Computed values

r2SCAN shifted to the HSE06 gap predicts that Tb4Si2O7S3 in I41/amd has a refractive index at 589 nm (across c) of 2.23 and a refractive index at 589 nm (along c) of 2.24. r2SCAN+rVV10 shifted to the HSE06 gap predicts that NdUBr6 in Amm2 has a refractive index at 589 nm (along a) of 2.15, a refractive index at 589 nm (along b) of 2.51 and a refractive index at 589 nm (along c) of 2.05. r2SCAN+U shifted to the HSE06 gap predicts that Sr2BiFeO6 in P21/c has a refractive index at 589 nm (at 6° from a) of 2.48, a refractive index at 589 nm (along b) of 2.49 and a refractive index at 589 nm (nearly perpendicular to the ab plane) of 2.60. r2SCAN+rVV10 shifted to the HSE06 gap predicts that the bismuth selenide BiSe2 in C2/m has a refractive index at 589 nm (at 16° from c) of 3.77, a refractive index at 589 nm (along b) of 3.92 and a refractive index at 589 nm (at 11° from a) of 5.23. r2SCAN+rVV10 shifted to the HSE06 gap gives Cs2Li2NpTe4 in C2/m a refractive index at 589 nm (at 7° from a) of 2.24, a refractive index at 589 nm (at 40° from b) of 2.50 and a refractive index at 589 nm (at 41° from c) of 2.63. r2SCAN+rVV10 shifted to the HSE06 gap gives the barium magnesium zirconium sulfide Ba2MgZrS5 in Cmc21 a refractive index at 589 nm (along a) of 2.65, a refractive index at 589 nm (along b) of 2.65 and a refractive index at 589 nm (along c) of 2.44. r2SCAN+rVV10 shifted to the HSE06 gap predicts that K2TcBrCl5 in I4mm has a refractive index at 589 nm (across c) of 1.99 and a refractive index at 589 nm (along c) of 2.06. r2SCAN+U shifted to the HSE06 gap predicts that Li4CrAsO6 in C2 has a refractive index at 589 nm (perpendicular to the ab plane) of 1.84, a refractive index at 589 nm (along b) of 1.93 and a refractive index at 589 nm (along a) of 1.93. r2SCAN+rVV10 shifted to the HSE06 gap gives C10H9BrN4OS in P-1 a refractive index at 589 nm (at 26° from a) of 1.74, a refractive index at 589 nm (at 28° from b) of 1.91 and a refractive index at 589 nm (at 13° from c) of 2.18. r2SCAN+rVV10 shifted to the HSE06 gap gives IrTe6Br3 in R-3c a refractive index at 589 nm (across c) of 4.35 and a refractive index at 589 nm (along c) of 4.66. r2SCAN+rVV10 shifted to the HSE06 gap gives the cesium protactinium plutonium selenide Cs3PaPu3Se8 in R-3m a refractive index at 589 nm (across c) of 2.30 and a refractive index at 589 nm (along c) of 2.18. r2SCAN shifted to the HSE06 gap predicts that KLiSiAs2 in C2/m has a refractive index at 589 nm (perpendicular to the bc plane) of 2.82, a refractive index at 589 nm (along b) of 2.94 and a refractive index at 589 nm (along c) of 3.16. r2SCAN shifted to the HSE06 gap predicts that the calcium iridium indium germanide CaIr4In2Ge4 in I-42m has a refractive index at 589 nm (across c) of 4.61 and a refractive index at 589 nm (along c) of 4.37. r2SCAN+rVV10 shifted to the HSE06 gap gives C17H14CuN3S in P-1 a refractive index at 589 nm (at 53° from c) of 1.86, a refractive index at 589 nm (at 19° from b) of 2.05 and a refractive index at 589 nm (at 38° from c) of 2.43. r2SCAN shifted to the HSE06 gap gives BeCN2 in I-42d a refractive index at 589 nm (across c) of 1.72 and a refractive index at 589 nm (along c) of 2.36. r2SCAN shifted to the HSE06 gap gives BaBiBS4 in P21/m a refractive index at 589 nm (nearly perpendicular to the ab plane) of 2.88, a refractive index at 589 nm (along b) of 2.98 and a refractive index at 589 nm (at 8° from a) of 3.01.